First-principles data

rev-vdW-DF2 predicts that Ge$_8$S$_2$Se$_5$Te (space group No. 6) has a minimum first-shell coordination distance d$_{min}$ of Te of 2.756 angstrom and a longest Te–neighbour distance in the first coordination sphere of 2.789 angstrom.
LDA predicts that Pb$_2$Ge$_2$Se$_3$Te$_3$ (space group No. 8) has a minimum first-shell coordination distance d$_{min}$ of Te of 2.749 angstrom and a longest Te–neighbour distance in the first coordination sphere of 3.244 angstrom.
r2SCAN predicts that Zr$_3$TiO$_6$Te$_2$ (space group No. 6) has a minimum first-shell coordination distance d$_{min}$ of Te of 2.717 angstrom and a longest Te–neighbour distance in the first coordination sphere of 2.899 angstrom.
r2SCAN predicts that SnPbCd2Zn4Te8 (space group Pm) has a minimum first-shell coordination distance d$_{min}$ of Te of 2.632 angstrom and a longest Te–neighbour distance in the first coordination sphere of 3.015 angstrom.
r2SCAN gives ordered Sn$_{0.2}$Ge$_{0.8}$Te (space group No. 8) a minimum first-shell coordination distance d$_{min}$ of Te of 2.811 angstrom and a longest Te–neighbour distance in the first coordination sphere of 3.399 angstrom.
PBE+D3(BJ) predicts that Mo$_4$S$_4$SeTe$_3$ (space group No. 8) has a minimum first-shell coordination distance d$_{min}$ of Te of 2.687 angstrom and a longest Te–neighbour distance in the first coordination sphere of 2.714 angstrom.
PBEsol predicts that CdHg$_3$Se$_2$Te$_2$ (space group No. 6) has a minimum first-shell coordination distance d$_{min}$ of Te of 2.777 angstrom and a longest Te–neighbour distance in the first coordination sphere of 2.831 angstrom.